{"formula": "BaZn2GeSi", "sg": "I4mm, No. 107", "case": "neutral silicon-on-zinc antisite, 25-site supercell", "xc": "TM", "electronic DOS in a window of about ±0.4 eV centered on the Fermi energy [states/eV per atom]": 0.308}
{"formula": "Hf3ZrBi2P2", "sg": "P3m1, No. 156", "case": "scandium-on-zirconium substitution, 1 in every 4 substituted", "xc": "PBEsol", "electronic DOS in a window of about ±0.4 eV centered on the Fermi energy [states/eV per atom]": 0.393}
{"formula": "V2Pt3(110) slab", "sg": "I4/mmm, No. 139", "case": "t_film = 3.8 Å", "xc": "r²SCAN+SOC", "work function φ [eV]": 4.89}
{"formula": "Rh8Al", "sg": "I4/mmm", "case": "(110) surface, 17.0 Å film", "xc": "HSE06", "electronic DOS in a window of about ±0.2 eV centered on the Fermi energy [states/eV per atom]": 0.968}
{"formula": "Th4N2Bi2SO", "sg": "C222, No. 21", "xc": "OFR2", "electron effective mass m* [mₑ]": 0.28}
{"formula": "InGaF6", "sg": "P-31c, No. 163", "case": "neutral gallium-on-indium antisite, 48-site supercell", "xc": "HSE06", "calculated largest spacing between adjacent energy levels near the Fermi level [eV]": 6.891, "calculated ε(lowest unoccupied) − ε(highest occupied) [eV]": 6.891}
{"formula": "Ba2MgBi2", "sg": "Ibam, No. 72", "xc": "PBEsol", "remark": "without LO-TO splitting", "highest phonon wavenumber at q = 0 (without LO–TO splitting) [1/cm]": 244}
{"formula": "SnAsTe3", "sg": "R3m, No. 160", "case": "sheet, thickness 1 layer", "xc": "vdW-DF2", "remark": "doubtful: it includes the strain energy of another functional's geometry", "formation energy per atom [eV atom⁻¹]": 0.11}
{"formula": "SrHfSb2(11-20) slab", "sg": "R-3m, No. 166", "case": "t_film = 8.4 Å", "xc": "PBEsol", "VBM depth below vacuum [eV]": 3.80}
{"formula": "ZnSnSb2", "sg": "I-42d, No. 122", "case": "vanadium-on-tin substitution, dopant: V, 25%", "xc": "PBEsol+DMFT", "maximum long-time d-shell magnetic moment in the paramagnetic phase [μB]": 2.971, "largest equal-time local magnetic moment of any d shell [μB]": 3.283}
{"formula": "Ag21AlSn2", "sg": "Immm", "xc": "MACE-MPA-0 (machine-learned potential)", "mean atomic volume [Å^3/atom]": 18.3}
{"formula": "Co3CuAl4(110) slab", "sg": "P4/mmm, No. 123", "case": "t_film = 10.0 Å", "xc": "LDA", "calculated energy band gap [eV]": 0.00}
{"formula": "Mo2SSe2Te", "case": "neutral vacant selenium site (site 1 of 2) in a sheet, 36-site supercell", "xc": "LDA", "calculated largest spacing between adjacent energy levels near the Fermi level [eV]": 0.800, "calculated ε(lowest unoccupied) − ε(highest occupied) [eV]": 0.800}
{"formula": "Sr3CaRh8", "sg": "Cm, No. 8", "case": "neutral vacant rhodium site (site 2 of 4), 36-site supercell, all Δμ = 0 relative to the elemental phases", "xc": "PET-OMat-S (machine-learned potential)", "defect formation enthalpy ΔH_f [eV]": 0.94}
{"formula": "CsRb4Br5(001) slab", "sg": "I4/mmm, No. 139", "case": "t_film = 17.3 Å", "xc": "PET-OMAD-S (machine-learned potential)", "surface energy per unit area [J/m²]": 0.10}
{"formula": "MgY2Se3", "case": "(001) film, ~9 Å thick, indexed on the ordered crystal's axes", "xc": "SG4", "work function φ [eV]": 2.26}